Formula; Symmetry; Case; Method; Remark; Result
Ru6CoRhAl8; Cmmm, #65; -; BEEF-vdW; -; formation energy -0.73 eV per atom
PdNiIn4; Fmmm; neutral In interstitial, 24-atom cell; HSE06 hybrid DFT; -; density of states within about 0.4 eV of the Fermi level 0.338 states/eV per atom
Ga13C2; R-3m; -; r2SCAN meta-GGA; -; "lattice constant a 7.552 Å; lattice constant c 17.70 Å; density 5.303 g/cm³; mean distance to the nearest neighbour 2.129 Å; mean distance from C to its 4 nearest neighbours 1.963 Å"
PtAu; Cmmm; (100) surface, 8.3 Å film; vdW-DF3-opt1; doubtful; density of states within about 0.2 eV of the Fermi level 0.987 states/eV per atom
Ge6SiC; P1, #1; neutral vacancy on the germanium sublattice (V_Ge) (site 6 of 6), 32-atom supercell, referenced to the pure elements; DFT (PBEsol); -; formation energy 0.91 eV
Ti2Ta2Nb2C3(001) surface; C2/m, #12; 21.7 Å thick; PET-MAD-S 1.6 (machine-learned potential); -; surface energy 2.52 J/m²
CrPt3; I4/mmm, #139; neutral antisite platinum on the chromium sublattice (Pt_Cr), 32-atom supercell, Cr-rich conditions; DFT (PBEsol); -; formation energy 1.06 eV
NbGe2 (niobium digermanide); P3_212, #153; substitutional platinum impurity at the germanium site (Pt_Ge), 1 in every 18 substituted; r2SCAN meta-GGA; -; density of states within about 0.4 eV of the Fermi level 0.355 states/eV per atom
CaHf2Ir2; I4/mmm, #139; -; DFT (PBEsol); without LO-TO splitting; highest zone-center phonon frequency 204 cm⁻¹
CoPdNi10; Imm2, #44; neutral vacancy on the nickel sublattice (V_Ni) (site 4 of 7), 36-atom simulation cell; r2SCAN+rVV10; -; "density of states within about 0.4 eV of the Fermi level 1.266 states/eV per atom; spin polarisation near the Fermi level -76.44 %; net spin moment of the cell 28.2 μB; largest spin moment on one atom 2.090 μB"
Pt8Ag(0001) surface; P-31m, #162; 13.6 Å thick; HSE06 hybrid DFT; -; calculated band gap 0.00 eV
MoCo5(10-10) surface; P-62m, #189; 7.5 Å thick; r2SCAN+rVV10; -; calculated band gap 0.00 eV
Cs2GeF2BrCl3; Fmm2; -; HSE06 hybrid DFT; -; mean distance from Br to its nearest neighbour 2.489 Å
Ti2SiMoC4; P3m1, #156; substitutional germanium impurity at the carbon site (Ge_C) (next to 1 Si and 3 Ti), 1 in every 16 substituted; r2SCAN meta-GGA; -; density of states within about 0.4 eV of the Fermi level 0.343 states/eV per atom
Zr3Ta3Al2C4; P3m1, #156; neutral vacancy on the carbon sublattice (V_C) (site 4 of 4), 36-atom supercell, referenced to the pure elements; r2SCAN meta-GGA; -; formation energy 2.67 eV
NpH2; Fm-3m; Hf substituting for Np, 1 in 16; HSE12; not the ground state; "density of states within about 0.4 eV of the Fermi level 0.138 states/eV per atom; spin polarisation near the Fermi level -38.57 %; net spin moment of the cell 60.95 μB; largest spin moment on one atom 3.200 μB"
Fe3CoNi8; Cmmm, #65; neutral antisite cobalt on the iron sublattice (Co_Fe) (next to 1 Co and 11 Ni), 24-atom supercell, referenced to the pure elements; PET-OMat-S (machine-learned potential); -; formation energy 0.41 eV
Ta3Si5C8; Pm, #6; substitutional boron impurity at the silicon site (B_Si) (site 3 of 5), 1 in every 10 substituted; BEEF-vdW; -; density of states within about 0.4 eV of the Fermi level 0.338 states/eV per atom
VNbO4; Pmma, #51; -; HSE06 hybrid DFT; -; "calculated gap between filled and empty levels 1.293 eV; largest spin moment on one atom 1.772 μB"
NbIr8; I4/mmm, #139; neutral antisite niobium on the iridium sublattice (Nb_Ir) (next to 11 Ir and 1 Nb), 27-atom simulation cell; HSEsol; -; density of states within about 0.4 eV of the Fermi level 0.694 states/eV per atom
RhSn4; P4/nbm, #125; -; r2SCAN meta-GGA; -; density of states within about 0.2 eV of the Fermi level 0.338 states/eV per atom
YZr2Ga; Cmcm; (001) surface, 8.3 Å film; DFT-LDA; -; density of states within about 0.2 eV of the Fermi level 1.231 states/eV per atom
TiWN(110) surface; I4_1md, #109; 4.5 Å thick; rev-vdW-DF2; -; calculated band gap 0.00 eV
Sr2Nb2O7 (strontium pyroniobate); C2/m, #12; (110) facet, 11.2 Å thick; DFT (PBEsol); -; surface energy 0.56 J/m²
MnFe3Ni8; F222, #22; substitutional molybdenum impurity at the iron site (Mo_Fe) (next to 12 Ni), 1 in every 9 substituted; r2SCAN+rVV10; doubtful: it includes the strain energy of another functional's geometry; substitution energy 0.56 eV
ordered MgIn0.8Al0.2(110) surface; P4/mmm, #123; 9.0 Å thick; MS-PBEl; doubtful: it includes the strain energy of another functional's geometry; surface energy 0.65 J/m²
MgLu2TiO6; P2_1/c, #14; substitutional iron impurity at the titanium site (Fe_Ti), 1 in every 4 substituted; HSE06 hybrid DFT; -; substitution energy 6.18 eV
SrIn2I4(100) surface; C2/m, #12; 6.1 Å thick; DFT (PBEsol); -; surface energy 0.06 J/m²
MgZnGaPN4; Pc; -; HSE06 hybrid DFT; -; bulk modulus 185 GPa
BaPd2Ga; Pmmn, #59; -; r2SCAN-L; -; density of states within about 0.2 eV of the Fermi level 0.372 states/eV per atom
RuO2 (ruthenium dioxide); P4_2/mnm, #136; (100) facet, 6.7 Å thick; MACE-MPA-0 (machine-learned potential); -; surface energy 1.33 J/m²
ordered RbCuMnTe1.5S0.5; C2, #5; -; PET-OMat-S (machine-learned potential); not the ground state; bulk modulus 23 GPa